Be$_9$C$_3$N$_2$ (P2/m) by r2SCAN → crystal density 2.54 g/cc, decomposition energy (negative if stable) 44 meV atom⁻¹, E$_{coh}$ per atom 5.33 eV/atom
Mg2Ti3N2 (P63/mmc) by r2SCAN → enthalpy of formation -1.07 eV/atom
Ba$_2$TbGaSe$_5$ (Cmc2$_1$) by HSE06 → volume per atom 29.8 Å3/atom
ZrTi3N4 (Pm-3m) by r2SCAN → enthalpy of formation -1.87 eV/atom